DFT results

tetragonal CaLaAu<sub>4</sub> [No. 119] | DFT-r2SCAN | reflectance (λ = 450 nm) 46 % | reflectance (λ = 550 nm) 50 % | reflectance (λ = 633 nm) 50 % | reflectance (λ = 650 nm) 52 %
orthorhombic SrLa<sub>3</sub>Se<sub>4</sub> [No. 65] | r2SCAN+rVV10 | volume-normalized absorption cross section of a small nanosphere in water (400–700 nm) 21 μm²/μm³ | volume-normalized absorption cross section of a small nanosphere in water (700–1350 nm) 29 μm²/μm³
triclinic C<sub>17</sub>H<sub>17</sub>BrClNO<sub>3</sub> [No. 2] | r2SCAN+rVV10 | average net Bader charge per C atom 0.19 e | average net Bader charge per H atom 0.11 e | average net Bader charge per O atom -1.19 e | average net Bader charge per N atom -1.24 e | average net Bader charge per Br atom -0.08 e | average net Bader charge per Cl atom -0.28 e
hexagonal V<sub>3</sub>AuC<sub>2</sub> [No. 194] | DFT-r2SCAN | (ρλ)_max (worst transport axis) 10.7 ×10⁻¹⁶ Ω m²
monoclinic TiTaRh [No. 12] | DFT-r2SCAN | ε<sub>2</sub>^inter(0.5 eV) 52 | ε<sub>2</sub>^inter(0.75 eV) 43 | ε<sub>2</sub>^inter(1 eV) 47 | ε<sub>2</sub>^inter(1.25 eV) 32 | ε<sub>2</sub>^inter(1.5 eV) 25 | ε<sub>2</sub>^inter(2 eV) 25
RaCeBr4 [C2/c] | DFT-HSE06 | calculated band gap E<sub>g</sub> 0.9 eV
K2Ce2US6 [C2/m, #12] | r2SCAN+rVV10 | largest spin magnetic moment in an atom-centered sphere 1.92 μ_B
rhombohedral Cu<sub>3</sub>O<sub>2</sub> [No. 166] | DFT-HSE06 | calculated spin-resolved band gap (one channel) 2.88 eV
BaZnGa [P-1] | DFT-r2SCAN | unscreened Drude ħω_p 2.21 eV | minimum unscreened ħω_p over polarizations 1.86 eV | lowest plasmon energy ħω_pl 9.83 eV | percentage of solar radiation absorbed by an opaque slab 53 % | T<sub>vis</sub> of a 10 nm film 29 % | hyperbolic window width 0.00 eV
triclinic Hg<sub>2</sub>F<sub>5</sub> [No. 2] | DFT-r2SCAN | occupation n_5d per Hg atom 9.7 | centre of gravity of the occupied Hg 5d states with respect to the top of the valence band -4.19 eV | occupation n_2p per F atom 5.6 | centre of gravity of the occupied F 2p states with respect to the top of the valence band -2.43 eV
Ga3O3N [R-3m] | DFT-r2SCAN | magnitude of the N quadrupole coupling constant 1.33 MHz | highest zero-field quadrupole resonance frequency of the N nuclei 0.999 MHz
tetragonal YNb<sub>2</sub>Ir<sub>2</sub> [No. 139] | DFT-r2SCAN | color coordinate L* 74 | CIE 1976 a* coordinate -2 | CIELAB b* 1 | chroma in the CIE L*a*b* colour space 2